With PBEsol ΔSCF on r²SCAN geometries, we obtain for C on O's site next to Ca on Al's site in alpha-Al2O3 (R-3c) (charge +1, atom: C with 2 O at 1.51 to 1.56 Å, 2 Al at 1.92 to 1.93 Å and 1 Ca at 2.46 Å, part of the defect) (remark: such values missed their lab check; less sure, as charge may have moved towards the hole) a core-level C 1s binding-energy shift (relative to C on Al's site at charge +1) of -5.38 eV. Calculations on a random O atom in amorphous Ga-Zn oxide (Ga:Zn = 1:2) (defect-free) with r²SCAN with half a core hole (remark: such values missed their lab check; a learned potential made the glass) yield a scatter (1σ) of the centroid of the O K-edge absorption (over 56 sites) of 0.22 eV, a centroid of the O K-edge absorption (over 528 to 548 eV, with 1 eV broadening, calibrated to ZnO's measured peak, mean over the 12 sites where it's bonded to 2 Ga and 1 Zn) of 539.16 eV, a centroid of the O K-edge absorption (over 528 to 548 eV, with 1 eV broadening, calibrated to ZnO's measured peak, mean over the 5 sites where it's bonded to 2 Ga and 2 Zn) of 539.09 eV, a centroid of the O K-edge absorption (over 528 to 548 eV, with 1 eV broadening, calibrated to ZnO's measured peak, mean over the 11 sites where it's bonded to 1 Ga and 2 Zn) of 538.99 eV, a centroid of the O K-edge absorption (over 528 to 548 eV, with 1 eV broadening, calibrated to ZnO's measured peak, mean over the 18 sites where it's bonded to 1 Ga and 3 Zn) of 539.01 eV and a centroid of the O K-edge absorption (over 528 to 548 eV, with 1 eV broadening, calibrated to ZnO's measured peak, mean over the 6 sites where it's bonded to 4 Zn) of 538.89 eV. Calculations on the Ru-decorated Mo(110)–bcc Ta(110) coincidence interface (1 solute per 0.63 nm², 9:8 surface unit cell match, twist angle 19.5°, Ta strain 1.1% and 1.1%) with RPBE (remark: not checked against measurements; an idealized interface, with no sites tried inside the Ta; an atom of the conductor has entered the other material) yield a segregation energy from a substitutional site in bulk Mo (negative if bound) (most stable site) of -1.21 eV. With HSE06, we obtain for a substitutional C impurity at the O site paired with interstitial H (C_O–H_i) in beta-gallium sesquioxide (C2/m) (O sublattice position coordinated by 3 Ga atoms, mean separation 1.91 Å, total spin magnetization 1 μB (charge state 0), 0 μB (charge state -1)) (remark: one charge is never the lowest (negative U); the host also self-traps holes; such barriers missed their lab check, and real ones can be far lower) a Marcus capture barrier (hole capture at charge -1) of 0.40 eV. With r²SCAN+rVV10, we obtain for the reaction O-H* + O-AlMe(OiPr)* → (O)2Al(OiPr)* + CH4 (later ligand exchange; following O-H* + AlMe2(OiPr) → O-AlMe(OiPr)* + CH4; the grafted Al is bonded to one O and one OH of the surface) on monoclinic HfO2(-111) ALD starting surface with 2.3 terminal hydroxyls and 2.3 bridging hydroxyls (OH) per nm² (1.31 nm² slab cell) (remark: not checked against measurements) a reaction energy (to the separated products) of 0.88 eV, a reaction energy (to the adsorbed products, before desorption) of 0.67 eV and a desorption energy of the gaseous product of 0.21 eV. Calculations on a Cl atom (in Cl3Si; bonded to Si) of the adsorbed product of the step SiCl4 → SiCl3* + Cl* on bare Rh(111) (coverage 1.01 per nm²) with r²SCAN on r²SCAN+rVV10 geometries (remark: the product may have lower forms) yield a Bader charge of Cl (ground state) of -0.73 e, a Bader charge of Cl (with the core hole, counting its charge) of -0.04 e and an adsorbate's gain of Bader electrons with the core hole (which overstates the charge transfer) of 0.78. With HSE06 ΔSCF on r²SCAN+rVV10 geometries, we obtain for a surface In atom (bonded to 3 As, and to 2 O of the adsorbate; 2.4 Å below the adsorbate-free surface's top heavy atom) beside intact adsorbed RuO4 on clean In0.5Ga0.5As(110) slab (coverage = 0.69/nm2) (remark: its lab check passed, but had no case like this; the alloy is an ordered stand-in; its calibration, in a metal, may not carry over; a bond of the surface opens) a core-level In 3d5/2 binding energy (from the vacuum level of the adsorbate-free surface, calibrated to one measured line) of 449.02 eV. With HSE06, we obtain for the O interstitial near the Al2O3/4H-SiC(0001) interface (0.4 Å into the amorphous Al2O3 from interface 2, the C face, (000-1), of 4H-SiC against Al2O3, bonded to 1 C + 2 Si at charge +2, bonded to 1 Al + 1 C at charge -2) (remark: one site in one model; its depth differs with its charge) a net spin moment (charge state +2) of 0.00 μB, a length of the O atom's shortest bond, to C (charge state +2) of 1.349 Å and an intrinsic atomic orbital (IAO) charge of the O atom (charge state +2) of -0.54 e. With RPBE ΔSCF on r²SCAN+rVV10 geometries, we obtain for a C atom (bonded to 3 H and C; one of 2 alike) of intact adsorbed iPrOH on bare Ru(0001) (coverage 0.99 per nm²) (remark: not checked against measurements) a core-level C 1s binding-energy shift (relative to C bonded to 3 H and C in gaseous iPrOH, a mean over 2 such atoms, after adding the adsorbate-free surface's work function) of -1.09 eV. With r²SCAN+rVV10, we obtain for antipolar orthorhombic (Pbca) ZrO2 co-doped with 6.25 cat.% La and 6.25 cat.% Ta (εxx = εyy = -2% referred to the polar phase's (001) plane, this phase's own lowest-energy orientation, one SQS realization, Zr28La2Ta2O64) an effective coordination number of O of 3.3 and a mean bond length of O of 2.146 Å. With r²SCAN with half a core hole, we obtain for an O atom (neighbours Ga at 1.86 Å (which has 4 O), Ga at 1.89 Å (4 O), Zn at 1.99 Å (4 O); 2.47 Å from the defect) at an O vacancy (charge +2; the missing O was bonded to 2 Ga and 1 Zn; nearest metals Zn at 2.1 Å, Ga at 2.4 Å, Ga at 2.6 Å, Ga at 2.9 Å and Ga at 3.2 Å) in amorphous ternary oxide containing gallium and zinc in a mole ratio of 5 to 1 (1 eV broadening, energies calibrated against the measured ZnO peak) (remark: such values missed their lab check; a learned potential made the glass) an onset of the O K-edge absorption (where the cross-section reaches 0.25 Mb) of 532.81 eV, a centroid of the O K-edge absorption (over 528 to 548 eV) of 538.91 eV, a peak energy of the O K-edge absorption (1st of 2 peaks) of 535.7 eV and a peak energy of the O K-edge absorption (2nd of 2 peaks) of 542.0 eV. With r²SCAN, we obtain for a substitutional C impurity at the O site (C_O) in baddeleyite (zirconium(IV) oxide) (on O bonded to 3 Zr at 2.09 Å on average, magnetization 2 μB per cell at charge +2 and 1 μB per cell at charge +1, not the lowest-energy form at charge +1) (remark: one charge is never the lowest (negative U); the spin is unsure; the host also self-traps holes; such barriers missed their lab check, and real ones can be far lower) a classical capture barrier from the configuration-coordinate curves (hole capture at charge +1) of 0.45 eV and a Marcus capture barrier (hole capture at charge +1) of 0.45 eV. Calculations on the second intermediate in the aqueous cleavage of the Si-N bond of Si(NHSiH3)2(NH2)-NH2 (a cluster model of silicon nitride) by HO2⁻ (keeping its O-O bond) (3 further explicit waters, etchant at 1 mol/L, associative path; at this point: adduct) with B3LYP-D4/C-PCM yield a Si-N distance (bond to the leaving group) of 1.749 Å, a Si-O distance (new bond) of 1.760 Å and an angle between the new bond and the bond to the leaving group of 96 degrees. With rev-vdW-DF2//r²SCAN+rVV10, we obtain for the reaction 1/2 Cl2(g) → Cl(surface) on Cl adsorbed on clean Ta(110), coverage 19.6 nm⁻² (lateral cell area of 0.92 nm²) (remark: r2SCAN+rVV10 missed its lab check; a rebuilt layer, which a real surface needn't reach) a mean reaction energy (from zero up to this coverage) of -2.10 eV and a mean reaction energy (from 13.0 per nm² up to this coverage) of -1.09 eV. With r²SCAN+rVV10, we obtain for the reaction O-H* + Ge(OEt)4 → O-Ge(OEt)3* + EtOH (first ligand exchange) on α-cristobalite SiO2(101) surface with 4.9 single silanol groups/nm² (periodic cell with a 1.63 nm² cross section) a H-O distance at the transition state (a bond that the reaction forms) of 1.22 Å, a Ge-O distance at the transition state (a bond that the reaction forms) of 2.12 Å, a O-H distance at the transition state (a bond that the reaction breaks) of 1.20 Å, a Ge-O distance at the transition state (a bond that the reaction breaks) of 1.88 Å and a lower bound on the transition state's imaginary frequency of 860 cm-1. Calculations on an In atom (bonded to 6 O; 2.72 Å from the defect) at an O vacancy with one H 3.4 Å away (charge -1; as H on metal; the missing O was bonded to 1 In, 1 Ga and 2 Zn; the metals nearest to the vacant site are In at 1.4 Å, In at 2.1 Å, In at 2.1 Å, Zn at 3.0 Å and Ga at 3.4 Å) in In-Ga-Zn oxide (amorphous, 4:2:3 metal atomic ratio) with r²SCAN (remark: not checked against measurements; a learned potential made the glass; metals trap two of the electrons, and in HSE06 such forms are almost never as stable as charge +1; without the cell's charged background, about 0.2 eV higher per unit of positive charge; with the core hole its sign may differ) yield an initial-state In 1s binding-energy shift (relative to its element's mean in the defect-free film) of 0.78 eV and an initial-state In 1s binding-energy shift (relative to the same atom without the defect) of 0.09 eV. With r²SCAN+rVV10 with HSE06 band edges, we obtain for a substitutional Hf impurity at the Cd site (Hf_Cd) in ordered Mg0.75Cd0.25Te (P-43m) (ordered alloy, under the most favorable growth conditions for the defect, Δμ_Hf = -0.87 eV and Δμ_Cd = 0 eV relative to the elemental phases) (remark: not checked against measurements) a formation energy with Fermi level at valence band top (charge +2) of -0.89 eV, a formation energy with Fermi level at valence band top (charge +1) of 0.59 eV, a formation energy with Fermi level at valence band top (charge 0) of 2.88 eV, a formation energy with Fermi level at valence band top (charge -1) of 6.00 eV, a formation energy with Fermi level at valence band top (charge -2) of 9.08 eV and a formation energy with Fermi level in mid gap of 1.86 eV. Calculations on (100) cleavage through a layer of substitutional Si on Cu sites in copper (Cu) (Fm-3m) (3.92 Si atoms/nm² (1 per 4 primitive surface cells), charge-neutral supercell, cleaved between atomic layers 1.79 Å apart) with RPBE on rescaled r²SCAN geometries (remark: the same calculation in r2SCAN missed its lab check) yield a change in the relaxed work of separation per Si atom (its segregation energy from the crystal to the new surface, negative if it embrittles) of -0.16 eV and a relative change in the relaxed work of separation (from the pure crystal's) of -3.7 %. With r²SCAN+rVV10, we obtain for a shorted capacitor of polar (Pca21) Hf0.5Zr0.5O2 (001) on Ti-ended TiN(111) and under Nb-ended NbN(111) (8 cation planes thick, ordered alloy, rock-salt TiN and rock-salt NbN strained to fit the film, abrupt single-domain model, polarization counted from cubic fluorite) (remark: not checked against measurements; an electrode reconstructed) an energy difference between the polarities (polarized up minus down) of -0.41 J/m² and a voltage on the top electrode that makes both polarities equally stable (to first order) of 0.43 V. With HSE06 on r²SCAN+rVV10 geometries, we obtain for antipolar o-ZrO2 (Pbca) with 6.25% Er cation substitution compensated by 1.56% vacancies on the O sublattice (εxx = εyy = -2% referred to the polar phase's (111) plane, this phase's own lowest-energy orientation, one SQS realization, Zr30Er2O63) (remark: not checked against measurements) an energy relative to the polar Pca21 film of -4.1 meV per formula unit. Calculations on an O atom (bonded to 4 In; 2.76 Å from the defect) at an O vacancy with one H 2.7 Å away (charge -1; as H on metal; the missing O was bonded to 3 In and 1 Zn; the metals nearest to the vacant site are In at 1.5 Å, In at 2.1 Å, Zn at 2.2 Å, In at 2.4 Å and In at 3.7 Å) in amorphous ternary oxide containing indium and zinc in a mole ratio of 2 to 1 with HSE06 on r²SCAN geometries (remark: such values missed their lab check; a learned potential made the glass; it may ionize in a larger cell; metals trap two of the electrons, and in HSE06 such forms are almost never as stable as charge +1) yield a quadrupole coupling C_Q of ¹⁷O of 2.10 MHz. Calculations on intact adsorbed SiMe3(NMe2) on ZnO(0001) (wurtzite, hydroxylated, 5.6 bridging OH/nm²) (coverage = 0.92/nm2) with r²SCAN on r²SCAN+rVV10 geometries (remark: the slab has an unscreened polarization field; a bond of the surface opens) yield a shift of the vacuum level by the adsorbate (relative to the adsorbate-free surface) of 0.23 eV. Calculations on interstitial Cr (Cr_i) in 3R-indium(II) selenide with HSE06 (remark: a lower state may be missing; less sure for a partly filled d or f shell; this method missed its lab check) yield a transition level above valence band (+2/+1) of 0.33 eV and a transition level below conduction band (+2/+1) of 0.82 eV. With HSE06, we obtain for praseodymium-doped Hf0.5Zr0.5O2 in the polar Pca2_1 phase, Pr on 6.25% of cation sites with compensating V_O on 1.56% of O sites (zero pressure, one Hf15Zr15Pr2O63 SQS) a mean static permittivity (at fixed strain) of 23.5, a static permittivity along the long axis a (at fixed strain) of 20.4, a static permittivity along b (at fixed strain) of 24.6 and a static permittivity along the polar axis c (at fixed strain) of 25.5.